At the RPBE + defect scattering theory level, a titanium dopant on a silicon site ($\mathrm{Ti_{Si}}$) in Mo$_{3}$Si in Pm$\bar{3}$n, No. 223 (remark: not checked against measurements) shows a residual resistivity in the dilute limit of 9.11 μΩ cm per at.%.
According to r²SCAN+rVV10, the (100) boundary between ferroelectric domains with polarizations 180° apart in tetragonal PbTi$_{0.833}$Zr$_{0.167}$O$_{3}$ (one random arrangement of 180 sites) has a mean bond length of Pb (inside a domain) of 2.691 Å, a mean bond length of Ti (inside a domain) of 1.963 Å, a mean bond length of Zr (inside a domain) of 2.103 Å, a mean bond length of Pb (at the wall) of 2.850 Å, a mean bond length of Ti (at the wall) of 1.971 Å and a mean bond length of Zr (at the wall) of 2.096 Å.